First-principles data

hydroxylated α-cristobalite SiO<sub>2</sub>(101) (single silanols, 4.9 OH/nm²), band of the Si-O stretch of O bonded to Hf and Si (one mode per cell) at the reacting site after the step O-H* + HfCp(NMe2)3 → O-Hf(NMe2)3* + CpH, 1.6 nm² cell by r2SCAN+rVV10 (remark: the product may have lower forms) -> average bond length for the stretching mode 1.592 Å, bond-parallel Cartesian force constant k<sub>∥</sub> between the two bonded atoms 29.0 eV/Å², weight of the assigned motion in the band 54 %